Calculated properties

Task: estimate the DFT-HSE06 result for KGeICl2 (P21/m, No. 11).
Answer: calculated minimum direct band gap 2.85 eV, calculated E_gap with SO coupling 2.72 eV and calculated minimum direct band gap with spin-orbit coupling 2.75 eV

Task: estimate the DFT-r2SCAN result for LiBaIn (I4/mmm, No. 139).
Answer: intensity reflection coefficient at 450 nm 46 %, intensity reflection coefficient at 550 nm 57 %, intensity reflection coefficient at 633 nm 61 % and intensity reflection coefficient at 650 nm 59 %

Task: estimate the r2SCAN+U result for CsInNpBr6 (P312, No. 149).
Answer: magnetic moment 0.33 μB/atom

Task: estimate the DFT-r2SCAN result for HfZrTiRh (Imm2, No. 44).
Answer: hafnium 5d occupation number per atom 2.9, normalized first moment of the occupied Hf 5d projected density of states about EF -2.19 eV, zirconium 4d occupation number per atom 3.2, normalized first moment of the occupied Zr 4d projected density of states about EF -1.76 eV, titanium 3d occupation number per atom 2.9 and normalized first moment of the occupied Ti 3d projected density of states about EF -1.35 eV

Q: What does DFT-r2SCAN give for Sc4AsS2 (Cmcm)?
A: The orbital-resolved DOS at EF for Sc 3d (eV⁻¹ per Sc atom) is 0.82, the orbital-resolved DOS at EF for As 4s (eV⁻¹ per As atom) is 0.007, the orbital-resolved DOS at EF for As 4p (eV⁻¹ per As atom) is 0.038 and the orbital-resolved DOS at EF for S 3p (eV⁻¹ per S atom) is 0.047.

Q: What does DFT-r2SCAN give for CaPd3F9 (Cc, No. 9)?
A: The stiffness coefficient c11 is 72.0 GPa, the stiffness coefficient c12 is 37.4 GPa, the stiffness coefficient c13 is 35.9 GPa, the stiffness coefficient c22 is 49.0 GPa, the stiffness coefficient c23 is 24.0 GPa and the stiffness coefficient c33 is 75.2 GPa.

Task: estimate the DFT-r2SCAN result for ScZr4Ru (C2/m, No. 12) (remark: metallic, and in good metals electrons carry most of the heat).
Answer: B/G 2.03, longitudinal wave velocity 5.01 km/s, shear sound velocity 2.73 km/s, average elastic wave velocity vm 3.05 km/s, characteristic Debye temperature Θ 328 K and lower limit of lattice thermal conductivity 0.76 W/(m·K)

Task: estimate the DFT-r2SCAN result for ZnGaAl14 (Amm2, No. 38) (remark: metallic, and in good metals electrons carry most of the heat).
Answer: B/G 2.53, longitudinal wave velocity 6.37 km/s, shear sound velocity 3.25 km/s, average elastic wave velocity vm 3.64 km/s, characteristic Debye temperature Θ 430 K and lower limit of lattice thermal conductivity 1.1 W/(m·K)